| Crystal | Space group | Functional | Spectral extent of optical hyperbolicity [eV] | Average interband contribution to Im(ε) in the 800–2500 nm range |
|---|---|---|---|---|
| Hf4Cu2Zn5 | P2/m | r²SCAN | 0.00 | 47 |